Within r2SCAN, MnAu8Cu2 intermetallic (C2/m) (-0.75% (100) biaxial strain) is found to have a D(E) averaged from about 0.4 eV below to about 0.4 eV above EF of 0.286 states/eV per atom, a spin polarisation of the electronic states near the Fermi level of -4.11 %, a maximum atom-resolved spin moment of 4.373 μB, a strain energy per atom of 0.648 meV per atom and a mean in-plane stress σ∥ (positive = tensile) of -0.807 GPa. zinc blende beryllium selenide (-1% (111) biaxial strain) was studied in TASK, where its hole effective mass (harmonic mean over directions) equals 0.381 mₑ.